Within r²SCAN, S in place of Al at the Σ = 3 (112) symmetric tilt grain boundary (tilt axis [1-10]) in L1_2 Al3Sc (one solute atom per 1.64 nm²) (remark: not checked against measurements) is found to have a segregation energy from a substitutional site in bulk Al3Sc (negative if bound) (most stable site) of -1.53 eV.